clean Si(001)-2×1, band of the Ge-Si stretch of SiH3 bonded to Ge (mixed with the motion of the slab's own bonds; one mode per cell) at the reacting site after the step SiH4(g) → SiH3* + H* (at neighbouring atoms of two dimers in one row (bare Si and bare Ge)), 2.4 nm² cell
functional: r²SCAN+rVV10
remark: the product may have lower forms
harmonic vibrational wavenumber ν̃: 352 1/cm
ω_harm (D in place of H): 340 1/cm

a-SiO2 surface at a coverage of 4.1 OH/nm², band of the Si-O stretch of O bonded to Hf and Si (mixed with the symmetric Hf-O stretch of O bonded to Hf and Si; the higher in wavenumber of 2 such; one mode per cell) at the reacting site after the step O-H* + O-HfCl3* → (O)2HfCl2* + HCl (earlier: HfCl4 binds at O-H and loses Cl as HCl), 1.5 nm² cell
functional: r²SCAN+rVV10
remark: such values missed their lab check in r2SCAN+rVV10; one small patch, and a learned potential made the glass; the product may have lower forms
harmonic vibrational wavenumber ν̃: 1076 1/cm
ω_harm (D in place of H): 1075 1/cm